Computed values

Formula  Space group  Case  Method  Remark  Result
Ba4Nb2TeO12  R3m  electrons  HSE06+SOC  -  Seebeck coefficient at 900 K (doping 1e+18 per cm³) -787 μV/K; Seebeck coefficient at 900 K (doping 1e+19 per cm³) -588 μV/K; Seebeck coefficient at 900 K (doping 1e+20 per cm³) -391 μV/K; Seebeck coefficient at 900 K (doping 1e+21 per cm³) -199 μV/K
BiTeO4  C2  electrons  HSE06+SOC  -  Seebeck coefficient at 900 K (doping 1e+18 per cm³) -692 μV/K; Seebeck coefficient at 900 K (doping 1e+19 per cm³) -494 μV/K; Seebeck coefficient at 900 K (doping 1e+20 per cm³) -301 μV/K; Seebeck coefficient at 900 K (doping 1e+21 per cm³) -128 μV/K
hexagonal ZnIn2S4  P-3m1  holes  HSE06+SOC  -  Seebeck coefficient at 900 K (doping 1e+18 per cm³) 301 μV/K; Seebeck coefficient at 900 K (doping 1e+19 per cm³) 550 μV/K; Seebeck coefficient at 900 K (doping 1e+20 per cm³) 358 μV/K; Seebeck coefficient at 900 K (doping 1e+21 per cm³) 159 μV/K
orthorhombic Cu₂BaSiS₄  I222  holes  HSE06+SOC  -  Seebeck coefficient at 900 K (doping 1e+18 per cm³) 572 μV/K; Seebeck coefficient at 900 K (doping 1e+19 per cm³) 375 μV/K; Seebeck coefficient at 900 K (doping 1e+20 per cm³) 189 μV/K; Seebeck coefficient at 900 K (doping 1e+21 per cm³) 59 μV/K
Ga2SbP  P-4m2  electrons  r²SCAN+SOC  The undoped crystal's own electrons and holes change the coefficient by 10 μV/K or more up to 10¹⁸ per cm³ at 600 K and up to 10¹⁹ at 900 K, and the second set's often at heavier doping and lower temperature too. Those values hang on the gap, and on giving electrons and holes the same relaxation time. r2SCAN usually makes a gap too narrow. HSE06 gives these bands a gap of 0.68 eV  Seebeck coefficient at 900 K (doping 1e+18 per cm³) -182 μV/K; Seebeck coefficient at 900 K (doping 1e+19 per cm³) -300 μV/K; Seebeck coefficient at 900 K (doping 1e+20 per cm³) -169 μV/K
cubic TlNaK₂F₆  Fm-3m  electrons  r²SCAN+SOC  -  Seebeck coefficient at 900 K (doping 1e+18 per cm³) -602 μV/K; Seebeck coefficient at 900 K (doping 1e+19 per cm³) -404 μV/K; Seebeck coefficient at 900 K (doping 1e+20 per cm³) -214 μV/K; Seebeck coefficient at 900 K (doping 1e+21 per cm³) -68 μV/K
tetragonal TaLaO₄  I4₁/a  electrons  r²SCAN+SOC  -  Seebeck coefficient at 900 K (doping 1e+18 per cm³) -828 μV/K; Seebeck coefficient at 900 K (doping 1e+19 per cm³) -629 μV/K; Seebeck coefficient at 900 K (doping 1e+20 per cm³) -431 μV/K; Seebeck coefficient at 900 K (doping 1e+21 per cm³) -231 μV/K
monoclinic SnCaBa₂Te₄  P2/m  holes  HSE06+SOC  -  Seebeck coefficient at 900 K (doping 1e+18 per cm³) 732 μV/K; Seebeck coefficient at 900 K (doping 1e+19 per cm³) 534 μV/K; Seebeck coefficient at 900 K (doping 1e+20 per cm³) 337 μV/K; Seebeck coefficient at 900 K (doping 1e+21 per cm³) 144 μV/K